DFT results

* SiMe3(NMe2) adsorbed on a free monolayer of WSe2, coverage 0.66 × 10¹⁴ cm⁻², molecular state: r2SCAN+rVV10 shortest adsorbate-surface H(ads)···Se(surf) contact (non-bonded) 2.98 Å, largest change in Si-N bond length on adsorption 0.011 Å